First-principles data

PdGa5 (I4/mcm), neutral nitrogen in an interstitial position, 24-atom supercell, Pd-rich conditions
functional: rSCAN
remark: doubtful: it includes the strain energy of another functional's geometry
E_f: 0.6 eV

Au2CuSn3 (P312), neutral tin self-interstitial, relative to the pure elements, supercell of 36 atoms
functional: vdW-DF
remark: doubtful: it includes the strain energy of another functional's geometry
E_f: 2.3 eV

Sr3LaPd4 (P4/mmm), neutral lanthanum vacancy defect, relative to the pure elements, supercell of 32 atoms
functional: PBEsol
remark: doubtful
E_f: 2.9 eV

MgYHgTl (F-43m), neutral thallium-on-yttrium antisite defect, relative to the pure elements, supercell of 32 atoms
functional: r2SCAN
remark: doubtful
E_f: 2.1 eV

TiNi9Si2 (P4/mmm), neutral nickel vacancy defect (site 2 of 4), relative to the pure elements, supercell of 48 atoms
functional: MACE-MPA-0 (machine-learned potential)
E_f: 1.3 eV

PdAgO2 (C2/m), neutral O vacancy (3-fold site), 24-atom cell, from the pure elements
functional: HSE06
remark: doubtful: it includes the strain energy of another functional's geometry
E_f: 1.9 eV

Hf4GeC2Bi (P-6m2), neutral N interstitial, 32-atom cell, from the pure elements
functional: HSE06
remark: doubtful: it includes the strain energy of another functional's geometry
E_f: -0.5 eV

TaP (I41md), neutral Al interstitial, 36-atom cell, P-rich
functional: r2SCAN
remark: doubtful
E_f: 3.6 eV